Calculated properties

Q: What does HSE06 on r²SCAN geometries give for an O atom (bonded to 4 In; to 3 In without the defect; 2.60 Å from the defect) at interstitial H (charge -1; as H on metal; nearest metals In at 1.8 Å, In at 2.0 Å, Ga at 2.8 Å, In at 3.0 Å and Ga at 3.7 Å) in amorphous In-Ga oxide (In:Ga = 3:1) (remark: such values missed their lab check; a learned potential made the glass; usually not the lowest form at this charge)?
A: The oxygen-17 quadrupolar coupling C_Q is -2.28 MHz.